DFT results

crystal; space group; case; functional; anharmonicity measure σ^A at 300 K without zero-point motion (SCPH, machine-learned potential)
MgS; F-43m; temperature: 300; PET-OMAD, anharmonic (SCPH), on a structure that the potential relaxed and DFT didn't; 0.23